DFT results

hybrid DFT (HSE06) predicts that B on Si's site next to Ge on Si's site in 4H-SiC (P63mc) (4H polytype, charge 0, spin 1/2, on the hexagonal site of Si and the hexagonal site of Si, about C1 symmetry, nucleus: C with 4 Si at 1.88 to 1.89 Å, 2.96 Å from the atom with the most spin) has a ¹³C hyperfine A-tensor eigenvalue closest to zero of 8.48 MHz, an A(¹³C) principal value (second largest in magnitude) of 8.73 MHz, an A(¹³C) principal value (largest in magnitude) of 22.7 MHz and a core-polarization contribution to the ¹³C isotropic hyperfine coupling constant of -4.91 MHz.
hybrid DFT (HSE06) gives N on C's site next to a vacancy of C in C (Fd-3m) (charge 0, spin 1/2, about Cs symmetry, nucleus: C with 4 C at 1.53 to 1.55 Å, 2.42 Å from the atom with the most spin, mean of 2 alike, the lower in isotropic coupling's size of 2 such) (remark: may be spin-contaminated) a ¹³C hyperfine A-tensor eigenvalue closest to zero of 28.0 MHz, an A(¹³C) principal value (second largest in magnitude) of 28.3 MHz, an A(¹³C) principal value (largest in magnitude) of 42.8 MHz and a core-polarization contribution to the ¹³C isotropic hyperfine coupling constant of -4.62 MHz.